With MS1, we obtain for CsCl-type TmAu [No. 221] a density of states within about 0.2 eV of the Fermi level of 3.931 states/eV per atom, a mean Fermi velocity of 1.119 10⁵ m/s, a spin polarisation near the Fermi level of -86.37 % and a largest spin moment on one atom of 1.546 μB. Calculations on trigonal Fe₇Ni₂ (0001) [No. 164] (14.6 Å film) with DFT-r2SCAN yield a density of states within about 0.2 eV of the Fermi level of 0.714 states/eV per atom, a spin polarisation near the Fermi level of -62.23 % and a largest spin moment on one atom of 3.026 μB.